Computed values

compound; space group; system; expt.; theory; remark; result
InBSb2; R3m; -; -; revPBE; -; "electronic DOS in a window of about ±0.2 eV centered on the Fermi energy 0.200 states/eV per atom; mean magnitude of the group velocity on the Fermi surface 4.388 10⁵ m/s"
hcp copper; -; (0001) in-plane biaxial strain of -1.6%; -; PBE+D3(BJ); -; "electronic DOS in a window of about ±0.2 eV centered on the Fermi energy 0.322 states/eV per atom; mean magnitude of the group velocity on the Fermi surface 10.06 10⁵ m/s; strain energy per atom 7.477 meV per atom"
WVS₂Te₂; P6̄m2, No. 187; -; -; DFT-r2SCAN; -; "electronic DOS in a window of about ±0.2 eV centered on the Fermi energy 0.277 states/eV per atom; spin polarisation near the Fermi level -82.80 %; largest single-site spin moment (m_max) 0.858 Bohr magnetons"
AuTe₂Cl; Cmcm, No. 63; at a pressure of 1.5 GPa; -; PW91; doubtful; electronic DOS in a window of about ±0.2 eV centered on the Fermi energy 0.096 states/eV per atom
CsLaTi2S6; P-6m2; at 4.5 GPa; -; DFT (LDA); -; electronic DOS in a window of about ±0.2 eV centered on the Fermi energy 0.294 states/eV per atom
LiAg intermetallic; R3̄m, No. 166; -; -; PW91+SOC; -; "electronic DOS in a window of about ±0.2 eV centered on the Fermi energy 0.332 states/eV per atom; mean magnitude of the group velocity on the Fermi surface 10.12 10⁵ m/s"
MnP-type nickel monogermanide; -; +4.5% shear deformation between [010] and [001]; -; DFT (LDA); -; "electronic DOS in a window of about ±0.2 eV centered on the Fermi energy 0.306 states/eV per atom; strain energy per atom 6.547 meV per atom; shearing stress 3.544 GPa"
Co2Ag3Cu; P2/m; at 3 GPa; -; DFT-PBE; -; "electronic DOS in a window of about ±0.2 eV centered on the Fermi energy 0.880 states/eV per atom; spin polarisation near the Fermi level -66.17 %; largest single-site spin moment (m_max) 1.720 Bohr magnetons"
ε-tantalum mononitride; P6̄2m, No. 189; +3% biaxial (0001) strain at constant perpendicular cell length; -; DFT-PBEsol; -; "electronic DOS in a window of about ±0.2 eV centered on the Fermi energy 0.105 states/eV per atom; strain energy per atom 45.01 meV per atom; ⟨σ_∥⟩ (tension positive) 20.56 GPa"
chromium tungsten molybdenum nitride Cr₂WMoN₄; Pmm2, No. 25; -; -; DFT-PBEsol; -; "electronic DOS in a window of about ±0.2 eV centered on the Fermi energy 0.632 states/eV per atom; spin polarisation near the Fermi level 11.91 %; largest single-site spin moment (m_max) 0.940 Bohr magnetons"
antiperovskite Cr3GaN; Pm-3m; -1.5% uniaxial strain along [111]; -; DFT (LDA); -; "electronic DOS in a window of about ±0.2 eV centered on the Fermi energy 0.942 states/eV per atom; strain energy per atom 1.899 meV per atom; uniaxial stress (tension positive) -3.933 GPa"
Nb₂Mo₃ intermetallic; C2/m, No. 12; uniaxial ε_[100] = +2%, ε_⊥ = 0; -; r2SCAN+D3(BJ); -; electronic DOS in a window of about ±0.2 eV centered on the Fermi energy 0.539 states/eV per atom
CoNi₂Cu intermetallic; C2/m, No. 12; (001) in-plane biaxial strain of +1%; -; DFT (LDA); -; "electronic DOS in a window of about ±0.2 eV centered on the Fermi energy 1.119 states/eV per atom; mean magnitude of the group velocity on the Fermi surface 2.506 10⁵ m/s; spin polarisation near the Fermi level -67.95 %; largest single-site spin moment (m_max) 1.571 Bohr magnetons"
Cu3Pd3Sb2; I-4m2; on the lattice of Pt3Pd3Sb2; -; revTPSS; -; electronic DOS in a window of about ±0.2 eV centered on the Fermi energy 0.554 states/eV per atom
Hf₄TiC₂N₃; R3m, No. 160; -; -; DFT-r2SCAN; -; electronic DOS in a window of about ±0.2 eV centered on the Fermi energy 0.245 states/eV per atom
SnSi₃C₂Ge₂; Cm, No. 8; uniaxial strain ε = -1% along [100]; -; GFN1-xTB (tight binding); -; electronic DOS in a window of about ±0.2 eV centered on the Fermi energy 0.047 states/eV per atom
Ta2WCN2; Amm2; +3% uniaxial strain along [010]; -; r2SCAN+rVV10; -; "electronic DOS in a window of about ±0.2 eV centered on the Fermi energy 0.136 states/eV per atom; strain energy per atom 13.87 meV per atom; uniaxial stress (tension positive) 13.04 GPa"
LaPdAl₃ intermetallic; I4mm, No. 107; -; -; rev-vdW-DF2; -; electronic DOS in a window of about ±0.2 eV centered on the Fermi energy 0.497 states/eV per atom
palladium nickel telluride Pd₃NiTe₄; R3m, No. 160; -; -; rev-vdW-DF2; -; electronic DOS in a window of about ±0.2 eV centered on the Fermi energy 0.538 states/eV per atom
CuZr; Pm-3m; +1.6% uniaxial strain along [110]; -; DFT-r2SCAN; -; "electronic DOS in a window of about ±0.2 eV centered on the Fermi energy 1.339 states/eV per atom; mean magnitude of the group velocity on the Fermi surface 3.034 10⁵ m/s; largest single-site spin moment (m_max) 0.000 Bohr magnetons"
Mn₂SeTe; -; sheet; -; DFT-PBEsol; not the ground state; "electronic DOS in a window of about ±0.2 eV centered on the Fermi energy 0.931 states/eV per atom; spin polarisation near the Fermi level 34.42 %; largest single-site spin moment (m_max) 2.376 Bohr magnetons"
SbNbH₈; C2/m, No. 12; -; -; DFT-r2SCAN; -; electronic DOS in a window of about ±0.2 eV centered on the Fermi energy 0.192 states/eV per atom
iron cobalt silicide FeCo₂Si₆; P3̄m1, No. 164; -; -; DFT (LDA); -; electronic DOS in a window of about ±0.2 eV centered on the Fermi energy 0.504 states/eV per atom
Ir₂GeSi₂; I4/mmm, No. 139; +2.25% biaxial (001) strain at constant perpendicular cell length; -; DFT-r2SCAN; -; "electronic DOS in a window of about ±0.2 eV centered on the Fermi energy 0.408 states/eV per atom; strain energy per atom 20.66 meV per atom; ⟨σ_∥⟩ (tension positive) 8.588 GPa"
cobalt nickel silicide CoNi₃Si₂; P3̄m1, No. 164; -; -; DFT-PBEsol; doubtful: the average over energy may be far from the value at the Fermi level itself, and can even change the other way; electronic DOS in a window of about ±0.2 eV centered on the Fermi energy 0.564 states/eV per atom
VHfS₂Se₂; -; sheet, in-plane strain: +0.5%, biaxial; -; DFT (LDA); -; "electronic DOS in a window of about ±0.2 eV centered on the Fermi energy 0.583 states/eV per atom; spin polarisation near the Fermi level 79.47 %; largest single-site spin moment (m_max) 1.009 Bohr magnetons"
TaNbC2; P4/mmm; on the lattice of TaNbN2; -; DFT-PBEsol; -; electronic DOS in a window of about ±0.2 eV centered on the Fermi energy 0.315 states/eV per atom
FeCoPt; P3m1; -; -; DFT (LDA); -; "electronic DOS in a window of about ±0.2 eV centered on the Fermi energy 1.227 states/eV per atom; mean magnitude of the group velocity on the Fermi surface 2.659 10⁵ m/s; spin polarisation near the Fermi level -63.50 %; largest single-site spin moment (m_max) 2.643 Bohr magnetons"
titanium monosilicide (TiSi); Cmmm, No. 65; +1.6% biaxial (010) strain at constant perpendicular cell length; -; DFT-r2SCAN; -; "electronic DOS in a window of about ±0.2 eV centered on the Fermi energy 0.519 states/eV per atom; strain energy per atom 7.759 meV per atom; ⟨σ_∥⟩ (tension positive) 5.327 GPa"
strontium digallide (SrGa₂); P6/mmm, No. 191; -; -; DFT-r2SCAN; -; "electronic DOS in a window of about ±0.2 eV centered on the Fermi energy 0.395 states/eV per atom; mean magnitude of the group velocity on the Fermi surface 5.699 10⁵ m/s"
TaNb₂CO₂; Cm, No. 8; constrained to the TaNb₂CN₂ lattice; -; DFT-r2SCAN; -; electronic DOS in a window of about ±0.2 eV centered on the Fermi energy 0.495 states/eV per atom
manganese bismuthide (MnBi); P6₃/mmc, No. 194; at a pressure of 3 GPa; MnBi (NiAs type, P63/mmc) at ambient pressure: ordered moment = 3.8 μB (powder, for Mn, 293 K, magnetic form factor extrapolated to zero scattering vector, neutron diffraction); DFT-PBEsol; -; "electronic DOS in a window of about ±0.2 eV centered on the Fermi energy 0.552 states/eV per atom; mean magnitude of the group velocity on the Fermi surface 5.200 10⁵ m/s; spin polarisation near the Fermi level 0.00 %; largest single-site spin moment (m_max) 3.165 Bohr magnetons"